Task: estimate the DFT (PBEsol) result for Si diffusion along the Σ7 (321)[-111] symmetric tilt grain boundary in bcc Mo (remark: the same calculation in r2SCAN missed its lab check).
Answer: Q = E_f + E_m along [-111] (E_f = 0 if no defect must form) 1.21 eV, Q = E_f + E_m along [1-45] (E_f = 0 if no defect must form) 3.88 eV, activation energy in the easiest direction minus the bulk value -2.86 eV and lowest grain-boundary diffusion activation energy relative to bulk, including the segregation energy -3.79 eV

Task: estimate the DFT (r2SCAN) result for Li diffusion in bulk Rh (remark: this method missed its lab check).
Answer: activation energy of diffusion, E_a, with any defect formation energy included 3.46 eV